{"formula": "GeBiSbTe4", "case": "ultrathin sheet", "xc": "HSE06@PBE", "remark": "doubtful", "electron affinity [eV]": 4.03}
{"formula": "Sb2Te3", "case": "ultrathin sheet", "xc": "r²SCAN", "electron affinity [eV]": 4.25}
{"formula": "Ga2TeSe", "case": "ultrathin sheet, uniaxial strain of +3% parallel to the shortest primitive vector", "xc": "HSE06", "remark": "doubtful", "electron affinity [eV]": 4.26}
{"formula": "WSSe", "case": "sheet", "xc": "PBE0@PBE", "remark": "doubtful", "electron affinity [eV]": 3.35}
{"formula": "PbSe", "case": "sheet", "xc": "r²SCAN", "electron affinity [eV]": 2.93}
{"formula": "In2SeS", "case": "sheet, +4% uniaxial strain in its plane, at right angles to a shortest lattice vector", "xc": "LDA", "electron affinity [eV]": 4.88}
{"formula": "SnBiSbTe4", "case": "sheet", "xc": "HSE06", "remark": "doubtful", "electron affinity [eV]": 4.23}
{"formula": "CuI", "case": "ultrathin sheet", "xc": "PBE", "electron affinity [eV]": 2.71}
{"formula": "CdZnBr4", "case": "sheet", "xc": "PBEsol", "electron affinity [eV]": 3.97}
{"formula": "BiSbTe3", "case": "ultrathin sheet", "xc": "PBE", "electron affinity [eV]": 4.45}
{"formula": "Sn2GeMgO4", "case": "sheet, -0.8% uniaxial strain along a shortest lattice vector", "xc": "HSE06@PBE", "remark": "doubtful", "electron affinity [eV]": 1.94}
{"formula": "SnGeSb4Te8", "case": "ultrathin sheet", "xc": "SCAN", "electron affinity [eV]": 4.20}
{"formula": "MoSSe", "case": "sheet", "xc": "HSE06@PBE", "electron affinity [eV]": 3.73}
{"formula": "SnTe", "case": "ultrathin sheet, εyy = +1.5%, other strain components zero, y in-plane and ⊥ shortest lattice vector", "xc": "HSE06@PBE", "remark": "doubtful: the k-points may have missed a band edge, or a crossing of bands", "electron affinity [eV]": 3.26}
{"formula": "ZrTiS6", "case": "sheet", "xc": "PBE", "remark": "doubtful", "electron affinity [eV]": 5.10}
{"formula": "MoO3", "case": "ultrathin sheet, εyy = +1%, other strain components zero, y in-plane and ⊥ shortest lattice vector", "xc": "r²SCAN", "electron affinity [eV]": 6.58}
{"formula": "Sn4S5Se3", "case": "ultrathin sheet, uniaxially strained in-plane by +1%, normal to a shortest lattice vector", "xc": "SCAN", "remark": "doubtful", "electron affinity [eV]": 5.08}
{"formula": "As2Se3", "case": "ultrathin sheet, uniaxial strain of -1.6% parallel to the shortest primitive vector", "xc": "PBE", "electron affinity [eV]": 3.40}
{"formula": "Ga6Te3SeS2", "case": "ultrathin sheet", "xc": "HSE06@PBE", "remark": "doubtful", "electron affinity [eV]": 3.57}
{"formula": "ScSbTe3", "case": "ultrathin sheet", "xc": "PBEsol", "electron affinity [eV]": 4.87}
{"formula": "LiBiCl4", "case": "sheet, +1.5% biaxial strain in its plane", "xc": "HSE06@PBE", "electron affinity [eV]": 4.47}
{"formula": "InSb3Se4Te2", "case": "ultrathin sheet", "xc": "PBEsol", "remark": "doubtful", "electron affinity [eV]": 4.87}
{"formula": "PbI2", "case": "ultrathin sheet, -1% equibiaxial in-plane strain", "xc": "TPSS", "electron affinity [eV]": 3.79}
{"formula": "Bi3SbSe6", "case": "sheet", "xc": "rSCAN", "remark": "doubtful", "electron affinity [eV]": 5.01}
{"formula": "W2S3Se", "case": "ultrathin sheet", "xc": "PBE0@PBE", "remark": "doubtful", "electron affinity [eV]": 2.88}
{"formula": "SnS2", "case": "ultrathin sheet, +1.5% equibiaxial in-plane strain", "xc": "r²SCAN", "electron affinity [eV]": 5.23}
{"formula": "Sn2SSe", "case": "sheet", "xc": "HSE03", "electron affinity [eV]": 3.18}
{"formula": "Bi2Te3", "case": "ultrathin sheet, +1.5% equibiaxial in-plane strain", "xc": "r²SCAN", "electron affinity [eV]": 4.62}
{"formula": "InGa5Te6", "case": "ultrathin sheet", "xc": "r2SCAN+D3(BJ)", "electron affinity [eV]": 3.51}
{"formula": "ZrPtS2Se2", "case": "ultrathin sheet, uniaxially strained by +4.5% along a shortest lattice vector, transverse dimensions unchanged", "xc": "PBEsol", "remark": "doubtful", "electron affinity [eV]": 5.25}
{"formula": "Sn2S3Se", "case": "sheet", "xc": "PBEsol", "remark": "doubtful", "electron affinity [eV]": 5.18}
{"formula": "GeSSe", "case": "ultrathin sheet, +1% equibiaxial in-plane strain", "xc": "WC", "remark": "doubtful", "electron affinity [eV]": 6.25}